Computed values

* hydrogen interstitial defect in a-Ga-Zn-O, Ga/Zn = 1/5, number of atoms: 150, sample index: 4: DD-PBE0 + transition-state theory with r2SCAN prefactors (remark: a learned potential made the glass; the activation energy is too high, to judge by measurements; the highest saddle's energy is only estimated) log₁₀ D_eff (cm² s⁻¹) at 100 °C, accounting for trapping in charge state -1, with the Fermi level at the conduction-band minimum -18.3, log₁₀ D_eff (cm² s⁻¹) at 200 °C, accounting for trapping in charge state -1, with the Fermi level at the conduction-band minimum -14.7, log₁₀ D_eff (cm² s⁻¹) at 300 °C, accounting for trapping in charge state -1, with the Fermi level at the conduction-band minimum -12.4, log₁₀ D_eff (cm² s⁻¹) at 400 °C, accounting for trapping in charge state -1, with the Fermi level at the conduction-band minimum -10.8
* 3C-silicon carbide (space group F-43m, no. 216), hydrogen interstitial, 3C polytype, charge 0, spin 1/2, about Cs symmetry, nucleus: Si with 4 C at 1.87 to 1.90 Å, 2.71 Å from the atom with the most spin, mean of 3 alike: HSE06 (remark: this charge is never the stable one; the cell is far too small for this state; the isotropic part lacks core polarization) A_iso(²⁹Si) -6.29 MHz, anisotropic part b of the silicon-29 hyperfine interaction (where A∥ = a + 2b) -0.56 MHz
* Li2CuP (space group P63/mmc), r2SCAN structure: HSE06 ρ₀λ product along a (constant mean free path approximation) 55.6 ×10⁻¹⁶ Ω m², ρλ along the c axis at constant λ 184 ×10⁻¹⁶ Ω m², constant-mean-free-path ρλ (harmonic mean over the three principal axes) 72.4 ×10⁻¹⁶ Ω m²
* gas-phase reaction CuCl(PMe3) → CuCl + PMe3: r2SCAN-D4//PBE0-D3(BJ) (remark: this method missed its lab check) DH_298 (bond dissociation enthalpy) 250.0 kJ mol⁻¹
* gas-phase reaction [Mg(iPr)2]2 → 2 Mg(iPr)2: a collision-limit estimate on CCSD(T)//PBE0-D3(BJ) (remark: not checked against measurements) common logarithm of an upper bound on the high-pressure-limit rate constant in s⁻¹ at 200 °C 6.9, common logarithm of an upper bound on the high-pressure-limit rate constant in s⁻¹ at 300 °C 9.2, common logarithm of an upper bound on the high-pressure-limit rate constant in s⁻¹ at 400 °C 10.8
* surface step Al(Me-amd)(CH3)* → Al(CH3)* + Me-amd* on the Al/Ir-terminated IrAl(110) surface, Me-amd: N,N'-dimethylacetamidinate: harmonic transition-state theory on optB88-vdW//rev-vdW-DF2 (remark: the same calculation in rev-vdW-DF2 missed its lab check on barriers; the saddle has no imaginary mode on a rigid slab) log10 of the forward rate coefficient in s⁻¹ at 200 °C 7.3, log10 of the forward rate coefficient in s⁻¹ at 300 °C 7.9, log10 of the forward rate coefficient in s⁻¹ at 400 °C 8.4, log₁₀(k_−1/s⁻¹), reverse step, per site with θ = 1 for each reacting adsorbate, T = 300 °C 9.9
* gaseous Ti(N(CH3)2)3Cp: PBE0-D3(BJ) electric dipole moment 0.32 D, E(HOMO) -5.57 eV, theoretical energy gap between the HOMO and LUMO 4.80 eV, zero-point energy 867.4 kJ mol⁻¹, S°(298 K) 587 J/(mol K)
* initially bare Al(110), after adsorbing 4.4 O per nm², reaction O(g) → O(surface), 0.90 nm² cell: r2SCAN+rVV10 (remark: this method missed its lab check; a rebuilt layer, which a real surface needn't reach) mean energy change of the reaction on going from zero to this coverage -7.40 eV
* SiH4 adsorbed on the Cl-precovered Si-terminated C54-TiSi2(111) surface (7.3 Cl/nm²), 1.36 nm² of surface per periodic cell: rev-vdW-DF2 (remark: the surface itself rearranges; the layer rearranges into a lower form than its reference; may include a further rebuilding of the surface) adsorbate net charge from Bader charge analysis 0.00 e, change in work function due to adsorption -0.05 eV, highest-frequency harmonic mode of the adsorbate 2186 1/cm
* 2H-tungsten disulphide, zirconium-for-tungsten substitution: r2SCAN+rVV10 with HSE06 band edges no-phonon line energy for hole trapping by the defect in charge state -2 0.81 eV, dFC (hole capture, initial charge state -2) 0.01 eV, emission FWHM at room temperature for hole capture in charge state -2 0.05 eV
* pristine Co(0001), tricarbonyl(trimethylenemethane)ruthenium adsorbed on a full inhibitor layer of aniline (bound by aniline → C6H6N* + ½ H2; 2.0 per nm²), cell footprint 1.47 nm²: rev-vdW-DF2//r2SCAN+rVV10 (remark: not checked against measurements; it binds more strongly between the inhibitors; the inhibitors move aside, over an unknown barrier) molecular adsorption energy (negative if bound) -0.38 eV
* van der Waals stack of 5 MoS2 sheets in the order AbA, BaB, AcA, BaB, AbA, stacking listed bottom to top, anions in uppercase: optB86b-vdW (remark: not checked against measurements) fixed lattice constant (a = a_monolayer) 3.161 Å, interlayer E_bind (per interface) 25.28 meV Å⁻², electrostatic potential of the top vacuum region relative to the bottom one 0.0 mV, out-of-plane polarization P_2D (positive upward) 0.000 pC/m
* pair of neutral Si and K atoms in vacuum, lowest-energy spin-unrestricted solution found: scalar-relativistic r2SCAN net unpaired electron count at an internuclear distance of 0.45 Å 1, net unpaired electron count at an internuclear distance of 0.5 Å 1, net unpaired electron count at an internuclear distance of 0.6 Å 1, net unpaired electron count at an internuclear distance of 0.7 Å 1, net unpaired electron count at an internuclear distance of 0.8 Å 3, net unpaired electron count at an internuclear distance of 0.9 Å 3
* ceria (cerium(IV) oxide), chromium interstitial: r2SCAN with HSE06 band edges (remark: a lower state may be missing; a charge may not be stable; a further charge may be stable) highest stable charge state 6 e
* gaseous PH(iPr), name: hydrido(isopropyl)phosphorus: binary-encounter-Bethe (BEB) theory on Hartree-Fock orbitals with an ωB97M-V threshold (remark: not checked against measurements) electron-impact ionisation rate coefficient for Maxwellian electrons at kT = 2 eV 4e-16 m³/s, electron-impact ionisation rate coefficient for Maxwellian electrons at kT = 3 eV 2.9e-15 m³/s, electron-impact ionisation rate coefficient for Maxwellian electrons at kT = 5 eV 1.7e-14 m³/s, electron-impact ionisation rate coefficient for Maxwellian electrons at kT = 10 eV 8.7e-14 m³/s
* thermal ALD of TaSi2 on Si-terminated TaSi2(10-12) from Ta(CH3O)5, then SiH2Cl2, doses: 10 Pa for 2 s then 100 Pa for 10 s, with 5 s purges: a mean-field microkinetic model on RPBE//rev-vdW-DF2 (worse than guessing on published processes) (remark: this model missed its lab check; growth from the precursor alone may be false; the model has no sink for the precursor's carbon, so any that stays limits growth; saturation is unsure, as dense layers rebuild the surface; no growth of TaSi2; that may be false, as this functional puts deposition too far uphill) net growth per cycle of silicon at a deposition temperature of 100 °C 0.00 atoms/nm², net growth per cycle of tantalum at a deposition temperature of 100 °C 0.00 atoms/nm², net growth per cycle of silicon at a deposition temperature of 200 °C 0.00 atoms/nm², net growth per cycle of tantalum at a deposition temperature of 200 °C 0.00 atoms/nm², net growth per cycle of silicon at a deposition temperature of 300 °C 0.00 atoms/nm², net growth per cycle of tantalum at a deposition temperature of 300 °C 0.00 atoms/nm²
* B-doped stepped Rh(211) (one dopant atom on the Rh site 0.7 Å below the surface), B displaced from the lattice site after relaxation: RPBE on rescaled rev-vdW-DF2 geometries (remark: the same calculation in rev-vdW-DF2 missed its lab check on pure metals; metastable, as a structure with a displaced host atom lies lower) energy change on replacing one rhodium atom with boron drawn from gaseous BH3 less 3/2 H2, the removed atom going to solid rhodium -0.67 eV, ΔE_seg (this site minus the equivalent site at 4.5 Å depth) -0.90 eV
* product complex of the gas-phase ligand exchange Ir(MeCp)(cod) + Al(CH3)3 → Ir(CH3)(cod) + Al(MeCp)(CH3)2, singlet; cod: 1,5-cyclooctadiene: ωB97X-D3(BJ) Al–C separation for the bond created by the reaction 2.18 Å, MBO(Al–C) for the bond formed during the reaction 0.62
* the gas-phase dissociation Zr(OMe)4(CO) → Zr(OMe)4 + CO: ωB97M-V//ωB97X-D3(BJ) (remark: not checked against measurements) bond dissociation energy at 0 K 0.09 eV
* Si adatom on the Si-terminated (010) surface of CrB-type ZrSi, most stable termination, unreconstructed: r2SCAN (remark: this method missed its lab check on pure metals' adatoms) migration energy Em for motion along [001] 1.00 eV, activation energy for diffusion along [001] (formation + migration), stoichiometric crystal at 300 °C 1.57 eV, migration energy perpendicular to [001] 1.00 eV, activation energy for diffusion perpendicular to [001] (formation + migration), stoichiometric crystal at 300 °C 1.57 eV
* rutile stannic oxide (space group P4_2/mnm, no. 136), magnesium-for-tin substitution, charge 0, spin 1, about C2v symmetry, nucleus: Sn with 6 O at 2.03 to 2.08 Å, 3.58 Å from the atom with the most spin, mean of 4 alike: r2SCAN on HSE06 geometries (remark: the isotropic part lacks core polarization) a_iso(¹¹⁹Sn) 21.9 MHz, anisotropic part (A∥ − a)/2 of the ¹¹⁹Sn hyperfine interaction -0.55 MHz
* HCl on the (111) surface of iridium precovered with 7.8 chlorine atoms per nm², 1.03 nm² of surface per periodic cell: rev-vdW-DF2 (remark: this method missed its lab check on clean surfaces; the search may have missed a lower arrangement of the layer) adsorption energy E_ads (negative = bound) -0.22 eV
* rutile cell of 16 TiO2 formula units in which hafnium replaces 1 of the titanium atoms, stress-free, space group Fmmm, the ideal rutile cell's axes a ≤ b, single domain at 0 K and fixed strain: LDA (remark: the same calculation in r2SCAN+rVV10 missed its lab check; functionals disagree over twofold along one direction; functionals disagree on whether it's polar; undoped rutile TiO2 comes out much too soft) static relative permittivity εr (lowest principal value) 250, intermediate principal value of the static permittivity tensor 282, largest principal component of the total (electronic + ionic) static dielectric tensor 520
* the gas-phase dissociative ionization e⁻ + Ta(NH2) → Ta⁺ + NH2 + 2 e⁻: ωB97M-V//ωB97X-D3(BJ) (remark: not checked against measurements; an atom's spin-orbit lowering may be too small) thermochemical threshold at 0 K 11.57 eV